Computed values

Task: estimate the ωB97X-D3(BJ) result for the reactant complex of the gas-phase reaction MoH2Cp2 + Si(NH2)3 → MoHCp2 + SiH(NH2)3 (doublet; second reactant: a molecular model of a K centre, which is a threefold Si with an unpaired electron; surface modeled: silicon nitride).
Answer: entropy relative to the separated reactants at 298 K and 1 bar -178.2 J/(mol K), Mo···Si separation in the additional bonding contact between the reactants 2.51 Å, Mayer bond order for the additional inter-reactant Mo-Si bond 0.74, H···Si separation in the additional bonding contact between the reactants 1.97 Å, Mayer bond order for the additional inter-reactant H-Si bond 0.22 and sum of Hirshfeld charges on the atoms of the first reactant 0.08 e